First-principles data

Within DFT (r2SCAN), Al4Si3O12 (space group Pnma) is found to have a shear modulus of 88 GPa and a Young's modulus of 203 GPa.